Ga₂NP in #115 was studied in DFT (PBEsol), where its ΔHf equals -0.27 eV atom⁻¹.
Nb₂S₂SeTe in #156 was studied in PET-OMAD-S (machine-learned potential) (remark: doubtful: it includes the strain energy of another functional's geometry), where its ΔHf equals -0.89 eV atom⁻¹.
GeSi₃C₃Sn in #156 was studied in PET-OMat-S (machine-learned potential), where its ΔHf equals 0.37 eV atom⁻¹.
Na₂TaNbO₆ in #6 was studied in DFT (PBEsol), where its ΔHf equals -2.65 eV atom⁻¹.